Simulation summary

crystal & space group & method & result \\
\hline
Ni$_5$Fe$_7$ & Cmmm & r2SCAN meta-GGA & elastic constant (C44) 117 GPa; elastic constant (C55) 126 GPa; elastic constant (C66) 60.4 GPa \\
MnMg$_{14}$SrO$_{16}$ & Pmmm & r2SCAN+U & electron density of states mass 0.36 m_e; effective density of conduction states at 300 K 5.3e+18 per cm³; distance to the next conduction band of its spin 1.68 eV; hole mass 7.8 m_e; hole density of states mass 10 m_e; effective density of valence states at 300 K 8.3e+20 per cm³ \\
Zn$_2$Cu$_2$PdTi$_2$ & R$\bar{3}$m & r2SCAN meta-GGA & field gradient Vzz (Zn) 2.21 ×10²¹ V/m²; field gradient's asymmetry (Zn) 0.06; quadrupole coupling size (Zn) 6.51 MHz; highest NQR line (Zn) 1.95 MHz \\
VNi2Al5 & I4/mmm & r2SCAN meta-GGA & resistivity times mean free path along worst axis 27.1 ×10⁻¹⁶ Ω m² \\